Ti-Ni-Pt compound Ti2NiPt (Pmm2), at p = 2 GPa; PBEsol; DOS near E_F (about ±0.2 eV): 1.081 states/eV per atom; average electron speed at the Fermi level: 2.846 10⁵ m/s
Sn2PtSe6 (tin platinum selenide) (C2/m), biaxial ε_∥ = +2%, (001) plane; r2SCAN+rVV10; total energy per atom referenced to zero strain: 4.107 meV/atom; avg. in-plane stress (+ = tension): 1.314 GPa
CuInTe2 (copper indium telluride) (R3m); HSE06 (remark: doubtful: it includes the strain energy of another functional's geometry); ΔE_f: -0.37 eV atom⁻¹; vs expt.: CuInTe2 (I-42d): formation enthalpy = -107.1 kJ/mol
Na2TlPSe4 (I-42m); SevenNet-l3i5 (machine-learned potential); ΔE_f: -0.61 eV atom⁻¹
Pd-Pt-Al compound PdPt2Al (P4/mmm); WC; theoretical electronic band gap: 0.00 eV
ordered Ga0.5Al0.5P0.25As0.75 (P3m1); SCAN (remark: doubtful); average electron effective mass: 0.32 m_0
Ru-Ni-Ag-Al compound Ru2NiAgAl6 (Amm2); PET-OMat-S (machine-learned potential) (remark: without LO-TO splitting); maximum zone-center phonon frequency (no LO-TO splitting): 405 cm-1
Cr2AuSe4 (chromium gold selenide) (Fd-3m), noncoplanar tetrahedral spin state; PBEsol; largest single-site spin moment (m_max): 2.540 Bohr magnetons; ΔE relative to the FM-initialised state: 109.1 meV per Cr atom; DOS near E_F (about ±0.4 eV): 0.521 states/eV per atom
Nb-Co-In compound Nb2Co2In (P4/mbm), under uniaxial strain of +1.5% in the [100] direction; PBEsol; DOS near E_F (about ±0.2 eV): 0.750 states/eV per atom; total energy per atom referenced to zero strain: 1.663 meV/atom; uniaxial tensile stress (negative in compression): 2.410 GPa
HfWO5 (hafnium tungsten oxide) (C2/m), +1% strain along [001], no Poisson relaxation; HSE06@PBE; theoretical direct gap E_g,dir: 4.017 eV
V-Ag compound V2Ag5 (I4/mmm); MACE-MPA-0 (machine-learned potential) (remark: doubtful: it relaxed to a cell whose proportions differ from the given one's by over 8%; without LO-TO splitting); maximum zone-center phonon frequency (no LO-TO splitting): 188 cm-1
Y3Mn4Ge4 (Immm); r2SCAN; DOS near E_F (about ±0.4 eV): 0.597 states/eV per atom; spin polarization ratio near the Fermi energy: -47.85 %; largest single-site spin moment (m_max): 3.793 Bohr magnetons